Computed values

1. unsupported (110) slab of rutile SnO$_{2}$ (space group P42/mnm) containing 6 cation layers, dopants in the second cation layer: 2 In for Sn and 1 O vacancy in a bare 2×1 cell of 43 Å²: r2SCAN+rVV10 (remark: this method missed its lab check) segregation energy of In from the film's middle, negative if favorable -0.095 eV per In
2. amorphous Hf0.5Zr0.5O2 on amorphous SiO2, interstitial H (charge -2; spin moment 1 μB; 4.5 Å into the amorphous Hf0.5Zr0.5O2 from the interface; nearest its centre are H at 0.0 Å, Zr at 1.9 Å and Hf at 2.2 Å) in a stack: PBEsol on HSE06 geometries (remark: atoms' shifts narrowly missed their lab check; one small model of the interface; includes a wider rearrangement of the stack) defect-induced initial-state Zr 3d core-level shift for one atom 1.9 Å from the defect center -0.68 eV, defect-induced initial-state Hf 4f core-level shift for one atom 2.2 Å from the defect center -0.26 eV, defect-induced initial-state O 1s binding-energy shift for one atom 2.4 Å from the defect center (lower-valued of 2 site types at that distance) -0.12 eV, defect-induced initial-state O 1s binding-energy shift for one atom 2.4 Å from the defect center (higher-valued of 2 site types at that distance) 0.03 eV, defect-induced initial-state O 1s core-level shift for one atom 2.6 Å from the defect center -0.41 eV, defect-induced initial-state O 1s core-level shift for one atom 2.8 Å from the defect center -0.28 eV